DFT results

According to r²SCAN, antiperovskite Mn3ZnN (space group Pm-3m) has a calculated VBM–CBM gap of 0.00 eV.